Q: What does r²SCAN on r²SCAN+rVV10 geometries give for a surface Si atom (bonded to 3 O, and to O of the adsorbate; 2.3 Å below the adsorbate-free surface's top heavy atom) beside reacted O2 (turned into CH3O2 (with CH3 from the slab, on Si)) on SiO2(101) (α-cristobalite, 4.9 Si–CH3 nm⁻²) (surface coverage 0.61 nm⁻²) (remark: other products may be lower)?
A: The ground-state q_Bader(Si) is 3.22 e and the QTAIM charge of Si in the presence of the core hole, including the hole's charge is 3.48 e.

Q: What does r²SCAN on r²SCAN+rVV10 geometries give for a surface Si atom (bonded to H and 2 Si, and to O of the adsorbate; 1.4 Å below the adsorbate-free surface's top heavy atom) beside reacted N2O (split into N2 (with no bond to the surface) and O (on Si)) on Si(100)-(2×1) slab with one OH at the same end of every dimer in a row and one H at the opposite end (surface coverage 0.85 nm⁻²) (remark: other products may be lower)?
A: The ground-state q_Bader(Si) is 1.51 e and the QTAIM charge of Si in the presence of the core hole, including the hole's charge is 0.50 e.